First-principles data

electron-attachment-induced fragmentation of vapor-phase SiHFBrI into SiHBrI⁻ and neutral F
functional: PBE0-D3(BJ)//ωB97X-D3(BJ)
remark: not checked against measurements
thermodynamic threshold (T = 0 K): 3.57 eV

gas-phase dissociative electron attachment e⁻ + TiCp(NH2)3 → Ti(NH2)3 + Cp⁻
functional: ωB97M-V//ωB97X-D3(BJ)
remark: not checked against measurements
thermodynamic threshold (T = 0 K): 1.37 eV

gas-phase dissociative ionization e⁻ + InMe2I → InMe2 + I⁺ + 2 e⁻
functional: ωB97M-V//ωB97X-D3(BJ)
remark: not checked against measurements
thermodynamic threshold (T = 0 K): 13.46 eV

gas-phase dissociative ionization e⁻ + NiCpH → NiCp⁺ + H + 2 e⁻
functional: PBE0-D3(BJ)//ωB97X-D3(BJ)
remark: not checked against measurements
thermodynamic threshold (T = 0 K): 9.57 eV

gas-phase dissociative electron attachment e⁻ + SiH2(PMe3) → SiH(PMe3) + H⁻
functional: CCSD(T)//ωB97X-D3(BJ)
remark: not checked against measurements
thermodynamic threshold (T = 0 K): 2.50 eV

electron-attachment-induced fragmentation of vapor-phase SiOF<sub>2</sub> into SiOF⁻ and neutral F
functional: PBE0-D3(BJ)//ωB97X-D3(BJ)
remark: not checked against measurements
thermodynamic threshold (T = 0 K): 3.15 eV

the gas-phase ion-pair formation e⁻ + InMe3(thf) → InMe3⁻ + THF⁺ + e⁻, thf: tetrahydrofuran
functional: ωB97M-V//ωB97X-D3(BJ)
remark: not checked against measurements
thermodynamic threshold (T = 0 K): 9.62 eV

gas-phase ion-pair dissociation e⁻ + SiHCl<sub>2</sub> → SiHCl⁺ + Cl⁻ + e⁻
functional: r2SCAN-D4//ωB97X-D3(BJ)
remark: not checked against measurements
thermodynamic threshold (T = 0 K): 9.00 eV

gas-phase EI fragmentation pathway AsH<sub>2</sub>(SiH<sub>3</sub>) + e⁻ → [AsH<sub>2</sub>]⁺ + SiH<sub>3</sub> + 2e⁻
functional: r2SCAN-D4//ωB97X-D3(BJ)
remark: not checked against measurements
thermodynamic threshold (T = 0 K): 12.29 eV

the gas-phase dissociative ionization e⁻ + ReI4 → ReI3 + I⁺ + 2 e⁻
functional: r2SCAN-D4//ωB97X-D3(BJ)
remark: not checked against measurements; includes a large, rough spin-orbit shift
thermodynamic threshold (T = 0 K): 12.72 eV

gas-phase dissociative ionization e⁻ + AlH(SMe) → Al(SMe) + H⁺ + 2 e⁻
functional: ωB97M-V//ωB97X-D3(BJ)
remark: not checked against measurements
thermodynamic threshold (T = 0 K): 15.10 eV

the gas-phase dissociative electron attachment e⁻ + BMe2(OiPr) → BMe2⁻ + OiPr
functional: CCSD(T)//ωB97X-D3(BJ)
remark: not checked against measurements
thermodynamic threshold (T = 0 K): 5.82 eV